Simulation summary

We ran rev-vdW-DF2//r²SCAN+rVV10 on the reaction [C4H9S]* + CoCp(CO)2 → [C4H9S]Co(C5H5)(CO)* + CO (CoCp(CO)2 = dicarbonyl(cyclopentadienyl)cobalt) at a full inhibitor layer of butanethiol (bound by BuSH → C4H9S* + ½ H2; 5.7 per nm²), less one molecule per cell, on bare Ru(0001) slab (simulation cell cross-section 1.57 nm²) (remark: not checked against measurements; from a constrained structure, not a true saddle; the top may be a constrained point on the way into the layer) and found that its transition-state energy (relative to the separated reactants) is 0.81 eV. When the aqueous process that converts HBr + Al(OH)2(NHAl(OH)2(H2O))(H2O) to Al(OH)2(NH2)(H2O) + AlBr(OH)2(H2O) (pure water as a continuum only, non-dissociated solutes at 1 mol/L) is calculated with PBE0-D3(BJ)/SMD//B3LYP-D4 (remark: checked against only a few measurements), the Gibbs energy of reaction at 25 °C is -69.1 kJ/mol. We ran RPBE on r²SCAN+rVV10 geometries on 1H-MoS2 monolayer, free-standing, with one top-side S point vacancy and one Nb atom (remark: not checked against measurements; from below, a trap on the path costs more to leave) and found that its barrier to pass through the sheet from where it lands (from above) is 4.22 eV and its barrier to pass through the sheet from where it lands (from below) is 1.76 eV. When a free-standing (011) film of 8 cation layers cut from polar orthorhombic (Pca21) Hf0.5Zr0.5O2 (polar axis c, Hf and Zr in alternate planes, with 1 × (OH⁻ added on the positive face and H⁺ added on the negative face) per 37 Å² cell) is calculated with LDA on r²SCAN+rVV10 geometries (remark: not checked against measurements; sensitive to the arrangement of H), the vacuum level at the polarization's positive face minus that at its negative face is 1.05 eV. When K adatom on a freestanding 2H-MoSe2 monolayer is calculated with rev-vdW-DF2 (remark: depends on the cell's size; a carrier spreads over the cell; such values missed their lab check), the transition level above valence band (+1/0) is 1.17 eV, the transition level below conduction band (+1/0) is 0.32 eV and the transition level relative to the vacuum level (+1/0) is -4.36 eV. We ran B2GP-PLYP-D3(BJ)//ωB97X-D3(BJ) on the gas-phase ion-pair formation e⁻ + Et2S2 → CH3CH2S⁺ (rearranged) + CH3CH2S⁻ + e⁻ (parent molecule: diethyl disulfide) (remark: not checked against measurements) and found that its thermochemical threshold energy at 0 K is 8.06 eV. We ran ωB97M-V//ωB97X-D3(BJ) on gaseous HfMeCl3 (name: trichloro(methyl)hafnium) and found that its change in the cation's energy on relaxing from the neutral's geometry is -0.92 eV and its change in the anion's energy on relaxing from the neutral's geometry is -0.63 eV. When β-Ga2O3 (C2/m) with Ce on 4.17% of the Ga sites (1.6×10²¹ cm⁻³) (periodic array of neutral dopants, site beside 6 O, at the undoped r2SCAN lattice, site symmetry m, no spin-orbit coupling) is calculated with TASK on r²SCAN geometries (remark: not checked against measurements; dopant states pin the Fermi level, so the carrier count is an estimate), the magnetic moment per dopant is 0.83 μB, the magnetic moment on Ce is 0.80 μB and the magnetic moment on Ce's neighbors is -0.04 μB. When a top Zr atom (originally bonded to 6 F) carrying 2 NH3 on ZrF4 (β polymorph), (100) surface (1.54 nm^2 surface supercell) is calculated with r²SCAN+rVV10, the Bader charge of the Zr atom is 2.84 e, the total Bader charge of the ligands is 0.27 e, the outward displacement of the Zr atom is 0.17 Å, the length of the Zr atom's shortest bond to the surface is 2.09 Å and the number of the Zr atom's remaining bonds to the surface is 5. When the reaction HfCl4 → HfCl3* + Cl* at a full inhibitor layer of butylphosphonic acid (bound by BuPO3H2 + OH* → PC4H10O3* + H2O; 3.3 per nm²), less one molecule per cell, on a-HfO2 (6.7 OH/nm²) (at a gas pressure of 10 Pa, in a 1.19 nm² simulation cell) is calculated with transition-state theory on optB88-vdW//r²SCAN+rVV10 (remark: not checked against measurements; an unconfirmed saddle; one patch of a glass that a learned potential made; the product can fall back, so it assumes a further step that takes 1 s; with estimated vibrations), the log10 of the net rate per site in s⁻¹, ignoring competing reactions (150 °C) is -0.5, the log10 of the net rate per site in s⁻¹, ignoring competing reactions (250 °C) is -0.2 and the log10 of the net rate per site in s⁻¹, ignoring competing reactions (350 °C) is -0.1. When CHCHCHCHC_ad → CCHCHCHC_ad + H_ad on Al-terminated γ-TiAl (110) is calculated with RPBE//rev-vdW-DF2, the activation barrier from the adsorbed reactant is 0.38 eV. When the splitting of the silicon model compound Si(SiH3)F2-SiH3 at the Si-Si bond by NH3 in water (associative attack at 1 molar etchant, with 3 more water molecules included explicitly) is calculated with ωB97M-V/SMD//B3LYP-D4 (remark: this method missed its lab check; in ωB97M-V/SMD it lies below a neighboring minimum, so is no barrier from that side), the Gibbs energy of the third transition state relative to the separated reactants (2 H transfers, 25 °C) is 80.8 kJ/mol. We ran rev-vdW-DF2//r²SCAN+rVV10 on SiH2 on trimethylsilylated α-cristobalite SiO2(101) (2.4 OSiMe3 and 2.4 OH per nm²) (molecularly adsorbed at 0.61 per nm²) (remark: not checked against measurements; distant slab atoms move, so it may depend on the cell's size; one of several forms of this termination; at best metastable, as a reacted form is lower in r2SCAN+rVV10) and found that its adsorption energy (negative if bound) is -1.01 eV. When the reaction [C4H9S]* + Ru(EtCp)2 → EtCp* + [C4H9S]Ru(EtCp) (Ru(EtCp)2 = bis(ethylcyclopentadienyl)ruthenium) at a full inhibitor layer of butanethiol (bound by BuSH → C4H9S* + ½ H2; 6.1 per nm²) on bare Cu(111) slab (at a gas pressure of 10 Pa, in a 1.48 nm² simulation cell) is calculated with transition-state theory on optB88-vdW//r²SCAN+rVV10 (remark: not checked against measurements; a surface atom is drawn up, over an unknown barrier; an inhibitor lifts off the surface, over an unknown barrier; from a constrained structure, not a true saddle; includes a rearrangement of the surface; the final products' energy is unknown; the top may be a constrained point on the way into the layer; with estimated vibrations), the log10 of the net rate per site in s⁻¹, ignoring competing reactions (150 °C) is -35.7, the log10 of the net rate per site in s⁻¹, ignoring competing reactions (250 °C) is -29.0 and the log10 of the net rate per site in s⁻¹, ignoring competing reactions (350 °C) is -24.4. We ran HSE06 hybrid DFT on a nitrogen–nitrogen defect pair (N_O–N_O) in anatase TiO2 [I41/amd] (charge-state-specific ground-state geometry) (remark: the pair may not be bound; its two charges lie on unlike sites or axes; not checked against measurements) and found that its transition level above valence band (+2/-2) is 2.99 eV, its pressure coefficient of the transition level's height above the valence band (+2/-2) is -13 meV/GPa and its pressure coefficient of the transition level's depth below the conduction band (+2/-2) is 12 meV/GPa. We ran PBEsol on HSE06 geometries on a vacancy–carbon defect pair (v_O–C_O) in α-Al2O3 [R-3c] (charge +1, spin 1/2, about C1 symmetry, nucleus: Al with 4 O at 1.77 to 2.03 Å and 1 C at 1.87 Å, 1.87 Å from the atom with the most spin) (remark: the isotropic part lacks core polarization) and found that its isotropic ²⁷Al hyperfine coupling a is -28.4 MHz and its axial ²⁷Al hyperfine coupling b (A∥ = a + 2b) is 2.61 MHz. We ran ωB97M-V/SMD//B3LYP-D4 on the second intermediate in the aqueous cleavage of the Si-O bond of Si(OH)3-OH by HF with H3PO4 (3 further explicit waters, etchant at 1 mol/L, its parts already together, associative path; at this point: adduct) and found that its Si-O Wiberg bond order (bond to the leaving group) is 0.41, its intrinsic atomic orbital charge on the central Si is 1.93 e, its intrinsic atomic orbital charge on the leaving O is -0.73 e and its Si-F Wiberg bond order (new bond) is 0.52. We ran harmonic transition-state theory on optB88-vdW//rev-vdW-DF2 on the splitting of surface-bound HF into surface-bound F and H atoms on (10-11)-oriented, Si-terminated hexagonal MoSi2 (remark: the same calculation in rev-vdW-DF2 missed its lab check on barriers) and found that its log10 of the forward rate constant in s⁻¹ (200 °C) is 8.2, its log10 of the forward rate constant in s⁻¹ (300 °C) is 8.7, its log10 of the forward rate constant in s⁻¹ (400 °C) is 9.1, its log10 of the backward rate constant in s⁻¹ (300 °C, per site at unit coverages) is -3.1 and its log10 of the reaction probability per collision from the gas (300 °C) is -3.0. When polar orthorhombic (Pca21) ZrO2 with Al on 6.25% of the cation sites and compensating vacancies on 1.56% of the O sites ((111) film at +2% biaxial strain, one quasi-random Zr30Al2O63 cell, uniform polarization reversal with oxygen crossing the cation planes, through Pbcm) is calculated with r²SCAN+rVV10 (remark: the polar phase is strongly distorted), the volume per cation site (at the transition state) is 34.02 Å³ and the theoretical band gap (at the transition state) is 3.93 eV. We ran r2SCAN meta-GGA on a carbon–magnesium defect pair (C_i–Mg_Si) in 4H-SiC (4H polytype, charge -2, Cs symmetry, atom: the defect's C, with 1 C, 2 Si and 1 Mg as neighbours) and found that its single-atom (Einstein) wavenumber (stiffest axis, with all other atoms held) is 1243 cm-1, its single-atom (Einstein) wavenumber (middle axis, with all other atoms held) is 708 cm-1 and its single-atom (Einstein) wavenumber (softest axis, with all other atoms held) is 543 cm-1. When interstitial silicon in zinc-blende AlP is calculated with HSE06 hybrid DFT (remark: a lower state may be missing; a charge may not be stable; this method missed its lab check on levels), the zero phonon line (hole capture at charge +1) is 1.40 eV, the relaxation energy (hole capture at charge +1) is 0.69 eV, the mean phonon energy (hole capture at charge +1) is 20 meV, the lower bound on the Huang Rhys factor (hole capture at charge +1) is 34.7, the classical barrier to nonradiative capture (hole capture at charge +1) is 0.18 eV and the emission peak if radiative (hole capture at charge +1) is 0.71 eV. We ran rev-vdW-DF2 on an adlayer of CHC on Si-terminated C49-TiSi2(021) (axes a < c < b) (1.36 nm² cell) and found that its work function (0.7 per nm²) is 4.84 eV, its mean Bader charge per adsorbate (0.7 per nm²) is -1.93 e, its work function (3.7 per nm²) is 4.38 eV and its mean Bader charge per adsorbate (3.7 per nm²) is -2.07 e. We ran optB88-vdW//rev-vdW-DF2 on Al(CH3)Cl2 on W(110) (remark: the same calculation in rev-vdW-DF2 missed its lab check; some starts fell apart, so it may be short-lived) and found that its adsorption energy (negative if bound) is -2.36 eV and its formation energy (against Al(s), CH4(g), HCl(g) and H2(g)) is -4.14 eV. When wurtzite-type GaN doped with magnesium on 8.33% of the cation sites and oxygen on 8.33% of the anion sites (0 GPa, one Ga44Mg4N44O4 quasirandom supercell, lowest of the unconstrained ferroelectric switching paths found, 48 formula units) is calculated with HSE06 on r²SCAN+rVV10 geometries (remark: not checked against measurements), the switching barrier is 98.7 meV per formula unit.